HSE03 predicts that a nanosheet of brucite-type H2FeO2 (5-layer slab) (remark: doubtful) has a net magnetic moment μ of 0.64 μ_B/atom. DFT-PBEsol predicts that the (110) surface of Fe2CoPd (space group P4/mmm) (3.8 Å film) has a net magnetic moment μ of 2.00 μ_B/atom. DFT-PBEsol predicts that AlCuCoMn (space group No. 99) (remark: not the ground state) has a net magnetic moment μ of 1.13 μ_B/atom. DFT-PBEsol gives a (111)-oriented film of Mo (thickness ~8 Å, Fe replacing the outermost Mo atoms) a net magnetic moment μ of 0.47 μ_B/atom. vdW-DF-cx predicts that Ni2CoFeB2 (space group No. 42) has a net magnetic moment μ of 0.50 μ_B/atom. DFT-PBEsol gives Fe3Mn2(001) surface (space group No. 12) (thickness t = 8.8 Å) a net magnetic moment μ of 2.05 μ_B/atom. DFT-PBE predicts that antiperovskite AgMn3N has a net magnetic moment μ of 2.03 μ_B/atom. WC gives Ni3PtCo3Fe (space group No. 115) a net magnetic moment μ of 1.21 μ_B/atom.